Calculated properties

Calculations on the (100) surface of PdAu4In in C2/m (8.7 Å film) with DFT (PBEsol) yield a work function of 5.09 eV.

With DFT (r2SCAN), we obtain for the rhombohedral Ba2PtAl (11-20) surface in R3m, no. 160 (8.9 Å thick layer) a work function of 2.52 eV.

Calculations on the rhombohedral BaSrCuGe (11-20) surface in R3m, no. 160 (8.6 Å thick layer) with optB88-vdW yield a work function of 2.76 eV.

Calculations on the rhombohedral GaSb (10-11) surface in R-3m, no. 166 (11.1 Å thick layer) with PBEsol+D3(BJ) yield a work function of 4.52 eV. Measurements on GaSb (cubic, F-43m) find a work function of 4.76 eV (300 K).

With DFT (PBEsol), we obtain for the rhombohedral V2Mo2Al3 (0001) surface in R-3m, no. 166 (6.1 Å thick layer) a work function of 4.31 eV.

With r2SCAN+rVV10, we obtain for the rhombohedral YNi2CuGa4 (11-20) surface in R-3m, no. 166 (8.1 Å thick layer) a work function of 4.35 eV.

With DFT (r2SCAN), we obtain for the (110) surface of TaRh2Ga in P4/mmm (8.1 Å film) a work function of 4.58 eV.

Calculations on a (110) film of Ta2NbRu2Cu (about 8 Å thick) with vdW-DF3-opt2 yield a work function of 4.63 eV.

Calculations on the cubic WPd12 (001) surface in Im-3, no. 204 (11.0 Å thick layer) with DFT (r2SCAN) yield a work function of 4.91 eV.

Calculations on the (001) surface of Ba2Sr6Ca in C2/m (11.9 Å film) with HSEsol yield a work function of 2.23 eV.

With DFT (PBEsol), we obtain for the orthorhombic Ti2VO4 (100) surface in Fdd2, no. 43 (7.1 Å thick layer) a work function of 3.95 eV.

Calculations on the orthorhombic V5Au (100) surface in Cmmm, no. 65 (4.4 Å thick layer) with r2SCAN+SOC yield a work function of 4.53 eV.

With r2SCAN+rVV10, we obtain for the tetragonal Ni5Ga2Si (100) surface in I4/mmm, no. 139 (9.1 Å thick layer) a work function of 4.90 eV.

Calculations on the (001) surface of La3Ni3Ge2 in Cmcm (7.9 Å film) with hybrid DFT (HSE06) yield a work function of 3.24 eV.

Calculations on the (110) surface of La2ZnIn in P4/mmm (13.3 Å film) with rev-vdW-DF2 yield a work function of 3.30 eV.

Calculations on the (110) surface of CoNi5Cu4 in P4/mmm (5.2 Å film) with DFT (PBEsol) yield a work function of 4.98 eV.

Calculations on the (100) surface of Pt4CuSn in C2/m (6.6 Å film) with hybrid DFT (HSE06) yield a work function of 5.11 eV.

With HISS, we obtain for a (010) film of TiPd (about 11 Å thick (on the ordered crystal's own axes), with Ni for the outermost Pd) a work function of 3.95 eV.

Calculations on the tetragonal IrNi5Zn4 (110) surface in P4/mmm, no. 123 (7.4 Å thick layer) with hybrid DFT (HSE06) yield a work function of 4.63 eV.

Calculations on the B2 ScAg (110) surface in Pm-3m, no. 221 (9.6 Å thick layer) with DFT (r2SCAN) yield a work function of 3.67 eV.

With hybrid DFT (HSE06), we obtain for the (001) surface of Mg2PdSn2 in I41/amd (14.7 Å film) a work function of 4.05 eV.

Calculations on the tetragonal Ta5Nb4Pd (110) surface in P4/mmm, no. 123 (9.3 Å thick layer) with rev-vdW-DF2 yield a work function of 4.89 eV.

Calculations on the tetragonal YNi2Al2 (100) surface in I4/mmm, no. 139 (7.9 Å thick layer) with vdW-DF3-opt1 yield a work function of 4.17 eV.

With DFT (r2SCAN), we obtain for the hexagonal NbPdSi (10-10) surface in P-62m, no. 189 (9.2 Å thick layer) a work function of 4.35 eV.